cyclic adsorbate cyclo[SiSiSi] on an Ir(111) slab by rev-vdW-DF2 (remark: an adsorbate's atoms are at most weakly bonded to each other) -> net Bader charge on the adsorbate 2.46 e, work function change on adsorption (one adsorbate per 1.03 nm²) -0.37 eV, highest harmonic wavenumber of the adsorbate 319 cm-1
SiMe3(OEt) adsorbed on Si(100)-(2×1), with one H on each dimer atom, 0.85 intact molecules per nm² by r²SCAN+rVV10 -> net Bader charge on the adsorbate -0.02 e, vacuum level shift on adsorption -0.15 eV
NEt3 adsorbed on bare monoclinic WO3(001), 0.92 intact molecules per nm² by r²SCAN+rVV10 -> net Bader charge on the adsorbate 0.14 e, vacuum level shift on adsorption -0.76 eV
HI/β-Si₃N₄(0001) with 6.0 NH₂ and 6.0 NH per nm², 0.67 intact molecules per nm² by r²SCAN+rVV10 (remark: at best metastable, as a reacted form is lower in r2SCAN+rVV10) -> net Bader charge on the adsorbate -0.01 e, vacuum level shift on adsorption 0.07 eV
OCH(O)NCHO adsorbed on the Cu(111) surface by rev-vdW-DF2 -> net Bader charge on the adsorbate -1.63 e, work function change on adsorption (one adsorbate per 0.9 nm²) -0.05 eV, highest harmonic wavenumber of the adsorbate 2944 cm-1
Mo(NH)F adsorbed on Mo/N-terminated β-Mo2N(001) by rev-vdW-DF2 -> net Bader charge on the adsorbate -0.69 e, work function change on adsorption (one adsorbate per 1.08 nm²) -0.22 eV, highest harmonic wavenumber of the adsorbate 3430 cm-1
RuCp adsorbed on Ru(0001) precovered with 3.9 CN per nm², 1.02 nm² cell by rev-vdW-DF2 -> net Bader charge on the adsorbate 0.51 e, work function change on adsorption -1.26 eV, highest harmonic wavenumber of the adsorbate 3159 cm-1
COOH adspecies on the Si termination of C54 TiSi₂(111) by rev-vdW-DF2 -> net Bader charge on the adsorbate -0.87 e, work function change on adsorption (one adsorbate per 1.36 nm²) 0.07 eV, highest harmonic wavenumber of the adsorbate 3580 cm-1
Al(CH3CH(CH2)CH3)(iPr-amd) adsorbed on Al/Ni-terminated NiAl(110), iPr-amd: N,N'-diisopropylacetamidinate by rev-vdW-DF2 -> net Bader charge on the adsorbate 0.37 e, work function change on adsorption (one adsorbate per 1.64 nm²) -1.04 eV, highest harmonic wavenumber of the adsorbate 3051 cm-1
AlMe3 adsorbed on bare bixbyite In2O3(111), 0.56 intact molecules per nm² by r²SCAN+rVV10 (remark: at best metastable, as a reacted form is lower in r2SCAN+rVV10) -> net Bader charge on the adsorbate 0.20 e, vacuum level shift on adsorption 0.15 eV
Hf(OMe)4 adsorbed on amorphous SiO2 with 2.1 OSiMe3 and 2.1 OH per nm², 0.69 intact molecules per nm² by r²SCAN+rVV10 (remark: one small patch, and a learned potential made the glass; the surface is metastable, as it has a lower form; at best metastable, as a reacted form is lower in r2SCAN+rVV10) -> net Bader charge on the adsorbate -0.02 e, vacuum level shift on adsorption 0.09 eV
CHCHCHCHCC on Si-terminated tetragonal WSi₂(112) by rev-vdW-DF2 (remark: the surface itself rearranges) -> net Bader charge on the adsorbate -3.06 e, work function change on adsorption (one adsorbate per 1.24 nm²) -0.28 eV, highest harmonic wavenumber of the adsorbate 3078 cm-1
SiH2Cl2 adsorbed on Si-terminated NbSi2(10-12) precovered with 5.2 I per nm², 1.53 nm² cell by rev-vdW-DF2 (remark: the surface itself rearranges) -> net Bader charge on the adsorbate -0.05 e, work function change on adsorption 0.05 eV, highest harmonic wavenumber of the adsorbate 2218 cm-1
PCl3 adsorbed on amorphous HfO2 with 6.7 OH per nm², coverage 0.84 per nm², intact by r²SCAN+rVV10 (remark: one small patch, and a learned potential made the glass) -> net Bader charge on the adsorbate -0.05 e, vacuum level shift on adsorption 0.24 eV
TiCl₄ adsorbed on TiN(111) with F occupying all sites of the next N layer, 1.08 intact molecules per nm² by r²SCAN+rVV10 (remark: an idealized termination) -> net Bader charge on the adsorbate -0.06 e, work function change on adsorption 0.44 eV
phenol adsorbed on Si0.5Ge0.5(100)-(2×1), with one H on each dimer atom, coverage 0.82 per nm², intact by r²SCAN+rVV10 (remark: one random arrangement of the alloy) -> net Bader charge on the adsorbate -0.01 e, vacuum level shift on adsorption 0.06 eV
RuCp2 adsorbed on bare AlN(10-10), coverage 1.08 per nm², intact by r²SCAN+rVV10 (remark: partly dissociated, with a bond stretched by over 18%) -> net Bader charge on the adsorbate -0.50 e, vacuum level shift on adsorption -1.16 eV
HCl adsorbed on θ-TaN(0001), with a full layer of NH in the places of the next N, coverage 1.12 per nm², intact by r²SCAN+rVV10 (remark: an idealized termination; at best metastable, as a reacted form is lower in r2SCAN+rVV10) -> net Bader charge on the adsorbate -0.06 e, work function change on adsorption 0.68 eV
H2S adsorbed on Ge(110), with one H on each top Ge atom, coverage 0.74 per nm², intact by r²SCAN+rVV10 -> net Bader charge on the adsorbate 0.00 e, vacuum level shift on adsorption -0.01 eV
CH₃C adsorbed on the Pt(111) surface by rev-vdW-DF2 -> net Bader charge on the adsorbate -0.03 e, work function change on adsorption (one adsorbate per 1.29 nm²) -0.47 eV, highest harmonic wavenumber of the adsorbate 2996 cm-1
atomic Si adsorbed on Si-terminated ZrSi2(021) (axes c < a < b) by rev-vdW-DF2 -> net Bader charge on the adsorbate -0.11 e, work function change on adsorption (one adsorbate per 0.92 nm²) 0.01 eV, highest harmonic wavenumber of the adsorbate 322 cm-1
SiN(C(CH3)(NCH3))(CH3) adsorbed on Si-terminated MnP-type RhSi(011) (axes b < a < c) by rev-vdW-DF2 -> net Bader charge on the adsorbate 0.15 e, work function change on adsorption (one adsorbate per 1.58 nm²) -1.36 eV, highest harmonic wavenumber of the adsorbate 3077 cm-1
Al(C₂H₅)₃Cl adsorbed on CoAl(110) exposing both Al and Co atoms by rev-vdW-DF2 -> net Bader charge on the adsorbate -0.55 e, work function change on adsorption (one adsorbate per 0.91 nm²) -0.68 eV, highest harmonic wavenumber of the adsorbate 2999 cm-1
CH₂CH adsorbed on the Rh(211) surface by rev-vdW-DF2 -> net Bader charge on the adsorbate -0.19 e, work function change on adsorption (one adsorbate per 1.07 nm²) -0.23 eV, highest harmonic wavenumber of the adsorbate 3061 cm-1